Computed values

boundary diffusion of Pt in hcp Ru along the (10-12)[1-210] symmetric tilt boundary
functional: DFT (PBEsol)
remark: the same calculation in r2SCAN missed its lab check
ΔE for moving the solute from its most stable bulk Ru site to the segregation site (negative = downhill): -0.17 eV